Calculated properties

Formula & System & Theory & Remark & Result \\
\hline
the aqueous cleavage of the Sc-O bond of Sc(OH)F(H2O)-OSc(OH)2(H2O) (a cluster model of Sc2O3) by H3PO4 & 3 further explicit waters, etchant at 1 mol/L, a path on which the metal first binds the new group & r2SCAN-D4/SMD//B3LYP-D4 & this method missed its lab check; includes the metal's uptake of water; the metal may hold too few waters; forms with a further bridge, which can be much lower, were left out & G(reactant complex) − G(separated reactants) at 25 °C -100.3 kJ/mol; Gibbs free energy change at 25 °C from the separated reactants to transition state 1 (Sc-O bond-forming step) -94.4 kJ/mol; Gibbs energy change at 25 °C from the separated reactants to the first intermediate (bond uncleaved, metal bearing a new group other than water) -136.7 kJ/mol; free energy of intermediate 2, with the bond unbroken and a new non-aqua ligand on the metal centre, relative to the isolated reactants at 25 °C -112.5 kJ/mol; G(product complex) − G(separated reactants) at 25 °C -112.2 kJ/mol \\
the aqueous cleavage of the Al-O bond of Al(OH)2(H2O)-OSi(OH)3 (a cluster model of a silicate of Al) by NH3 & 3 further explicit waters, etchant at 1 mol/L, a path on which the metal first binds the new group & ωB97M-V/SMD//B3LYP-D4 & this method missed its lab check; includes the metal's uptake of water; the metal may hold too few waters; forms with a further bridge, which can be much lower, were left out & G(reactant complex) − G(separated reactants) at 25 °C -34.0 kJ/mol; Gibbs free energy change at 25 °C from the separated reactants to transition state 1 (Al-N bond-forming step) 11.3 kJ/mol; Gibbs energy change at 25 °C from the separated reactants to the first intermediate (bond uncleaved, metal bearing a new group other than water) -13.8 kJ/mol; Gibbs free energy change from the isolated reactants to the second transition state (involving 2 H transfers) at 25 °C 23.2 kJ/mol; free energy of intermediate 2, with the bond unbroken and a new non-aqua ligand on the metal centre, relative to the isolated reactants at 25 °C 5.4 kJ/mol; ΔG(TS3, Al–O cleavage) vs. separated reactants at 25 °C 15.3 kJ/mol \\
the aqueous cleavage of the B-O bond of B(OH)2-OSi(OH)3 (a cluster model of borosilicate glass) by HCl & 3 further explicit waters, etchant at 1 mol/L, its parts already together, associative path & r2SCAN-D4/SMD//B3LYP-D4 & this method missed its lab check & G(reactant complex) − G(separated reactants) at 25 °C 3.7 kJ/mol; Gibbs free energy change at 25 °C from the separated reactants to transition state 1 (B-Cl bond-forming step) 74.8 kJ/mol; free-energy difference at 25 °C (first intermediate, an adduct, minus separated reactants) 60.6 kJ/mol; Gibbs energy ΔG of the 2nd intermediate (addition complex) relative to the infinitely separated reactants at 25 °C 80.6 kJ/mol; ΔG(TS3, B–O cleavage) vs. separated reactants at 25 °C 95.4 kJ/mol; G(product complex) − G(separated reactants) at 25 °C 66.1 kJ/mol \\
aqueous-phase scission of the germanium–oxygen bond in Ge(OH)3-OGeH3 (a molecular model for GeO2) by H2O2 (whose oxygen–oxygen bond stays intact) & 3 extra explicit H2O, [etchant] = 1 M, associative pathway & ωB97M-V/SMD//B3LYP-D4 & this method missed its lab check & G(reactant complex) − G(separated reactants) at 25 °C 20.1 kJ/mol; free-energy difference at 25 °C (first intermediate, an adduct, minus separated reactants) 45.4 kJ/mol; ΔG of TS2 vs. separated reactants (H transfer, 25 °C) 55.4 kJ/mol; Gibbs energy ΔG of the 2nd intermediate (addition complex) relative to the infinitely separated reactants at 25 °C 55.2 kJ/mol; G_rel of the 3rd intermediate (adduct, T = 25 °C, zero at isolated reactants) 37.4 kJ/mol; Gibbs free energy of the fourth transition state (Ge-O bond cleavage) relative to the separated reactants at 25 °C 46.9 kJ/mol \\
F⁻-induced Ga–O bond scission in the Ga2O3 model cluster Ga(OH)F(H2O)-OGa(OH)2(H2O) in water & 3 additional explicit H₂O, etchant at 1 mol L⁻¹, path starting with binding of the new group at the metal center & ωB97M-V/SMD//B3LYP-D4 & this method missed its lab check; includes the metal's uptake of water; the metal may hold too few waters; forms with a further bridge, which can be much lower, were left out & G(reactant complex) − G(separated reactants) at 25 °C -2.2 kJ/mol; ΔG_TS1 referenced to the separate reactants (Ga–F bond making and H transfer, T = 25 °C) 2.1 kJ/mol; free energy at 25 °C of the intermediate with the bond unbroken and a new non-aqua ligand on the metal centre, relative to the isolated reactants -21.8 kJ/mol; ΔG of TS2 vs. separated reactants (Ga–O cleavage, 25 °C) 5.3 kJ/mol; G(product complex) − G(separated reactants) at 25 °C -8.3 kJ/mol \\
the aqueous cleavage of the Si-O bond of Si(CH3)2(OH)-OSiH3 (a cluster model of a low-k organosilicate) by acid hydrolysis with H3O⁺ & 3 further explicit waters, etchant at 1 mol/L, associative path & PBE0-D3(BJ)/SMD//B3LYP-D4 & this method missed its lab check; probably too high, as the hydronium must stay beside the bond & G(reactant complex) − G(separated reactants) at 25 °C 26.0 kJ/mol; ΔG_TS1 referenced to the separate reactants (Si–O bond making and H transfer, T = 25 °C) 103.3 kJ/mol; Gibbs free energy of the intermediate (adduct) relative to the separated reactants at 25 °C 95.4 kJ/mol; ΔG(separated reactants → TS2) for Si–O bond cleavage with transfer of hydrogen at 25 °C 102.4 kJ/mol; G(product complex) − G(separated reactants) at 25 °C 41.5 kJ/mol \\
the aqueous cleavage of the Si-C bond of Si(OH)3-CH2SiH3 (a cluster model of SiC or SiCO) by acid hydrolysis with H3O⁺ & 4 further explicit waters, etchant at 1 mol/L, direct path with no adduct & PBE0-D3(BJ)/SMD//B3LYP-D4 & this method missed its lab check; probably too high, as the hydronium must stay beside the bond & G(reactant complex) − G(separated reactants) at 25 °C 16.1 kJ/mol; ΔG(TS1) vs. separated reactants (H transfer, 25 °C) 151.2 kJ/mol; relative Gibbs energy of the intermediate (bond unbroken, 25 °C, separated reactants = 0) 127.2 kJ/mol; Gibbs energy of the second transition state relative to the separated reactants (Si-O forms, Si-C breaks and H transfer, 25 °C) 147.3 kJ/mol; G(product complex) − G(separated reactants) at 25 °C -48.8 kJ/mol \\
Si–Si bond breaking by HF attack on Si(OH)2F-SiH3 in water (cluster model for Si) & 3 extra explicit H2O, [etchant] = 1 M, associative pathway & ωB97M-V/SMD//B3LYP-D4 & this method missed its lab check & G(reactant complex) − G(separated reactants) at 25 °C 18.7 kJ/mol; Gibbs energy change at 25 °C on going from the separated reactants to transition state 1 (Si-F formation accompanied by 2 H transfers) 35.2 kJ/mol; Gibbs free energy of the intermediate (adduct) relative to the separated reactants at 25 °C 23.0 kJ/mol; Gibbs free energy of TS2 (Si–Si cleavage with 3 H transfers) relative to the separated reactants at 25 °C 81.6 kJ/mol; G(product complex) − G(separated reactants) at 25 °C -115.9 kJ/mol \\
Ge-Ge cleavage by F⁻(aq) in SiGe modeled as the GeH(SiH3)2-GeH3 cluster & 3 extra explicit H2O, [etchant] = 1 M, direct route, no adduct & ωB97M-V/C-PCM//B3LYP-D4 & this method missed its lab check & G(reactant complex) − G(separated reactants) at 25 °C 47.6 kJ/mol; Gibbs energy of the first transition state relative to the separated reactants (Ge-F forms, Ge-O forms and Ge-Ge breaks, 25 °C) 149.5 kJ/mol; ΔG(separated reactants → intermediate) at 25 °C, with the bond cleaved and a new substituent on the central atom 137.2 kJ/mol; ΔG of TS2 vs. separated reactants (H transfer, 25 °C) 156.5 kJ/mol; G(product complex) − G(separated reactants) at 25 °C 77.1 kJ/mol \\
aqueous cleavage of the Si-O bond of SiF-O at a corner of the cage Si4O6, whose other corners bear H (a cluster model of SiO2) by H3PO4 & 3 extra explicit H2O, [etchant] = 1 M, associative pathway & ωB97M-V/C-PCM//B3LYP-D4 & this method missed its lab check & G(reactant complex) − G(separated reactants) at 25 °C 24.8 kJ/mol; Gibbs free energy change at 25 °C from the separated reactants to transition state 1 (Si-O bond-forming step) 31.5 kJ/mol; free-energy difference at 25 °C (first intermediate, an adduct, minus separated reactants) 34.6 kJ/mol; G(TS2) − ΣG(isolated reactants) for the Si–O bond-forming step at 25 °C 39.8 kJ/mol; Gibbs energy ΔG of the 2nd intermediate (addition complex) relative to the infinitely separated reactants at 25 °C 12.7 kJ/mol; G_rel of the 3rd intermediate (adduct, T = 25 °C, zero at isolated reactants) 25.5 kJ/mol \\
Nb–N bond cleavage in NbO(OH)2-NHNbO(OH)2 (a cluster model of the oxidized niobium nitride surface) by F⁻ in aqueous solution & 3 additional explicit H₂O, etchant at 1 mol L⁻¹, path starting with binding of the new group at the metal center & r2SCAN-D4/SMD//B3LYP-D4 & this method missed its lab check; includes the metal's uptake of water; the metal may hold too few waters; forms with a further bridge, which can be much lower, were left out & G(reactant complex) − G(separated reactants) at 25 °C -59.5 kJ/mol; Gibbs free energy change at 25 °C from the separated reactants to transition state 1 (Nb-F bond-forming step) -52.4 kJ/mol; free energy at 25 °C of the intermediate with the bond unbroken and a new non-aqua ligand on the metal centre, relative to the isolated reactants -100.4 kJ/mol; G(product complex) − G(separated reactants) at 25 °C -137.2 kJ/mol \\
breaking of the Al-O bond in a cluster model of Al2O3, Al(OH)2(H2O)-OAl(OH)2(H2O), on reaction with NH3 in the aqueous phase & 3 additional explicit H₂O, etchant at 1 mol L⁻¹, path starting with binding of the new group at the metal center & ωB97M-V/SMD//B3LYP-D4 & this method missed its lab check; includes the metal's uptake of water; the metal may hold too few waters; forms with a further bridge, which can be much lower, were left out & G(reactant complex) − G(separated reactants) at 25 °C -28.5 kJ/mol; Gibbs free energy change at 25 °C from the separated reactants to transition state 1 (Al-N bond-forming step) 12.3 kJ/mol; free energy at 25 °C of the intermediate with the bond unbroken and a new non-aqua ligand on the metal centre, relative to the isolated reactants -16.2 kJ/mol; ΔG of TS2 vs. separated reactants (Al–O cleavage, 25 °C) 21.3 kJ/mol; G(product complex) − G(separated reactants) at 25 °C 10.1 kJ/mol \\